DFT results

1. bare (10-10) face of AlN, N atom (bonded to 2 C and Si, and to Al of the surface) of intact adsorbed SiH3(NMe2), surface concentration Γ = 1.08 nm⁻²: PBEsol ΔSCF on r2SCAN+rVV10 geometries (remark: not checked against measurements; at best metastable, as a reacted form is lower) core-level N 1s binding-energy shift (relative to N bonded to 2 C and Si in gaseous SiH3(NMe2)) -0.43 eV
2. bare W(110), N atom (in C8H21N2Si; bonded to 2 C and Si) of reacted SiH2(NEt2)2 (split into C8H21N2Si (on W) and H (on W)), coverage 0.67 per nm²: PBEsol ΔSCF on r2SCAN+rVV10 geometries (remark: not checked against measurements; other products may be lower) core-level N 1s binding-energy shift (relative to N bonded to 2 C and Si in gaseous SiH2(NEt2)2, after adding the adsorbate-free surface's work function) -0.30 eV
3. GaN with Si3N4 films on its polar faces, N atom (bonded to 2 Si at 1.74 to 1.75 Å and 1 Ga at 1.97 Å; 0.0 Å from the defect's centre; 1.3 Å into the amorphous Si3N4 from the interface at the Ga face (0001) of GaN) at an N dangling bond (backed by two Si and one Ga) (charge 0; spin moment 1 μB; 1.3 Å into the amorphous Si3N4 from the interface at the Ga face (0001) of GaN) in a stack: HSE06 ΔSCF (remark: atoms' shifts narrowly missed their lab check; one small model of the interface; the mean of any spin-split line; the carrier is trapped on other atoms nearby) N 1s core-level shift (CLS) referenced to the same atom in the defect-free cell -1.76 eV
4. α-GaN, interstitial Ir, charge -1, atom: N with 3 Ga at 1.85 to 1.95 Å and 1 Ir at 2.10 Å, 2.1 Å from the defect: PBEsol ΔSCF on r2SCAN geometries (remark: such values missed their lab check) change in nitrogen 1s binding energy from its perfect-crystal value -1.33 eV